1. ZrAu2Al (Fm-3m): PET-OMAD-S (machine-learned potential) volume 17.7 Å³/atom
2. Ag2CaSiS4 (Pmn21), under biaxial strain of +3% in the (001) plane: DFT-r2SCAN longest distance from S to its first shell of neighbours 2.164 Å, strain normal to the (001) plane -3.938 %
3. GeTeSe (P-3m1): rev-vdW-DF2 density of states within about 0.4 eV of the Fermi level 0.581 states/eV per atom
4. In4TeSeS2 (P1): HSE06+D3 theoretical band gap 1.47 eV
5. ordered MgS0.125Se0.875 (P3m1): DFT-PBEsol volume 25.7 Å³/atom
6. W3Ru4Ti (I4/mmm): DFT-HSE06 bulk modulus 305 GPa
7. W2AlC (P63/mmc): PET-MAD-S 1.6 (machine-learned potential) shear modulus (Hill average) 93.53 GPa, Young's modulus (Hill average) 240.1 GPa, elastic constant C11 270.5 GPa, elastic constant C12 68.37 GPa, elastic constant C13 189.8 GPa, elastic constant C33 382.3 GPa
8. NiPtO3 (R-3): DFT-PBEsol net moment 0.00 μB/atom
9. USiS (P4/nmm), under biaxial strain of +2.4% in the (001) plane: DFT-PBEsol theoretical band gap 0.00 eV
10. IrCu5 (R32): HSE12s density of states within about 0.2 eV of the Fermi level 0.281 states/eV per atom
11. MnFeSn (Pnma), under biaxial strain of -3.6% in the (001) plane: DFT-HSE06 density of states within about 0.4 eV of the Fermi level 0.327 states/eV per atom, spin polarisation near the Fermi level -25.11 %, largest spin moment on one atom 3.770 μB
12. ordered ZrTe0.5Se0.5 (P-6m2): AM05 density of states within about 0.2 eV of the Fermi level 0.350 states/eV per atom, mean Fermi velocity 3.635 10⁵ m/s